formula; symmetry; case; functional; remark; result
NbFeIrAl; F-43m; -; HSE06; doubtful: the run may have ended in a false, metastable or unconverged electronic or spin state; "density of states within about 0.2 eV of the Fermi energy 0.775 states/eV per atom; spin polarization around the Fermi energy -16.07 %; maximum local spin moment 2.905 Bohr magnetons"
(10-10) trigonal Rh7Ni2 surface; P-31m; 7.9 Å thick film; r2SCAN; -; "density of states within about 0.2 eV of the Fermi energy 1.377 states/eV per atom; spin polarization around the Fermi energy -1.28 %; maximum local spin moment 1.054 Bohr magnetons"
rhombohedral Co2Pt2Ni3; R-3m; -; PBEsol; -; "density of states within about 0.2 eV of the Fermi energy 1.291 states/eV per atom; spin polarization around the Fermi energy -72.27 %; maximum local spin moment 1.814 Bohr magnetons"
ScNiCu; I4mm; (110) surface, 6.8 Å film; PBEsol; -; density of states within about 0.2 eV of the Fermi energy 0.696 states/eV per atom
HfTa4Nb5; P4/mmm; (110) surface, 9.3 Å film; r2SCAN; doubtful; density of states within about 0.2 eV of the Fermi energy 1.397 states/eV per atom
(100) orthorhombic TaRu surface; Cmmm; 12.2 Å thick film; r2SCAN; -; density of states within about 0.2 eV of the Fermi energy 0.889 states/eV per atom
(10-10) hexagonal Nb2PtGa3 surface; P63/mmc; 13.4 Å thick film; PBEsol; -; density of states within about 0.2 eV of the Fermi energy 0.561 states/eV per atom
(100) orthorhombic VPtB surface; Cmcm; 9.3 Å thick film; HSEsol; -; density of states within about 0.2 eV of the Fermi energy 0.461 states/eV per atom
Ta2MoPd; P4/mmm; -; LDA; -; "density of states within about 0.2 eV of the Fermi energy 0.834 states/eV per atom; Fermi-surface average of v_F 4.213 10⁵ m/s"
(11-20) rhombohedral SrCaNiZn surface; R3m; 4.2 Å thick film; r²SCAN+rVV10; -; density of states within about 0.2 eV of the Fermi energy 0.423 states/eV per atom
LaPtRhGe2; -; (100) slab, approximately 8 Å thick, indexed in the ordered unit cell, with Ir on the outermost Pt sites; r2SCAN; -; density of states within about 0.2 eV of the Fermi energy 0.539 states/eV per atom
OsAl; -; (110) slab, approx. thickness 11 Å, Ir instead of the outermost Os; LDA; -; density of states within about 0.2 eV of the Fermi energy 0.667 states/eV per atom